First-principles data

We ran HSE06 with spin-orbit coupling where it matters, at 300 K on CdGaAsS (Pmm2) (carriers: holes) and found that its hole density-of-states effective mass (HSE06) is 0.71 mₑ.

When Dy$_2$Ge$_2$O$_7$ (Fd$\bar{3}$m) is calculated with HSE06 with spin-orbit coupling where it matters, at 300 K (remark: without spin-orbit coupling), the hole density-of-states effective mass (HSE06) is 9.83 mₑ.

We ran HSE06 with spin-orbit coupling where it matters, at 300 K on ZnRe2O8 (P-3m1) and found that its hole density-of-states effective mass (HSE06) is 9.97 mₑ.

We ran HSE06 with spin-orbit coupling where it matters, at 300 K on Si$_8$BC$_8$P (P3m1) and found that its hole density-of-states effective mass (HSE06) is 1.07 mₑ.

When γ-GeSe (carriers: holes) is calculated with HSE06 with spin-orbit coupling where it matters, at 300 K, the hole density-of-states effective mass (HSE06) is 0.78 mₑ.

We ran HSE06 with spin-orbit coupling where it matters, at 300 K on InS (indium sulfide) (Pnnm) and found that its hole density-of-states effective mass (HSE06) is 1.00 mₑ.

We ran HSE06 with spin-orbit coupling where it matters, at 300 K on TiSnO3 (I4/m) and found that its hole density-of-states effective mass (HSE06) is 0.89 mₑ.

When GeS$_2$ (P4$_2$/nmc) (carriers: holes) is calculated with HSE06 with spin-orbit coupling where it matters, at 300 K, the hole density-of-states effective mass (HSE06) is 8.74 mₑ.